First-principles data

Task: estimate the GGA-PBEsol result for Zn₄HgCdMg₆O₁₂ (P1, no. 1).
Answer: energy of mixing from Mg3CdZn2O6 and Mg3HgZn2O6 in the P1 structure -0.423 meV/atom